compound  symmetry  theory  interband imaginary permittivity ε″ at 0.5 eV  interband imaginary permittivity ε″ at 0.75 eV  interband imaginary permittivity ε″ at 1 eV  interband imaginary permittivity ε″ at 1.25 eV  interband imaginary permittivity ε″ at 1.5 eV  interband imaginary permittivity ε″ at 2 eV
trigonal PdSn6Sr2  P-3m1, #164  r²SCAN  91  60  36  33  25  20